| compound | case | theory | remark | result |
|---|---|---|---|---|
| substitutional N at the O site in a-InGaZnO with In:Ga:Zn = 2:1:1 | at an O site originally bonded to Zn at 1.92 Å, Zn at 2.02 Å, In at 2.09 Å, In at 2.15 Å | hybrid DFT (HSE06) | a learned potential made the glass; not checked against measurements, and a related check on crystals missed; one site in one model | (+/−) thermodynamic transition level above the valence band edge 1.37 eV |
| interstitially incorporated Be in amorphous SiO2 | mean over cells' lowest sites | DFT (r2SCAN) | not checked against measurements; a learned potential made the glass | (2+/0) thermodynamic transition level above the valence band edge 2.77 eV |